Hf2CoIn (P4/mmm) ((110)-layered antiferromagnetic order) was studied in HISS, where its theoretical band gap equals 0.0 eV.
SnS2O8 (C2/m) was studied in evGW0@r²SCAN, where its theoretical band gap equals 6.5 eV.
Within rMS-RPBEl, ScPt5P (P4/mmm) is found to have a theoretical band gap of 0.0 eV.
Within HSE06, Sr2TaZrO6 (R-3) is found to have a theoretical band gap of 0.0 eV.
Ti2Mo5 (R-3m) was studied in LAK, where its theoretical band gap equals 0.0 eV.
Within HSE06+D3, HfSnS4 (C2/m) (-3% isotropic strain within the (100) plane) is found to have a theoretical band gap of 1.0 eV.
LaF3 (P63/mmc) was studied in HSE06, where its theoretical band gap equals 9.6 eV. Experimentally, LaF3 (P-3c1) has a band gap of 9.7 eV.
Co6HfTaTiSi6 (Fmm2) (at 15 GPa) was studied in HSE06, where its theoretical band gap equals 0.0 eV.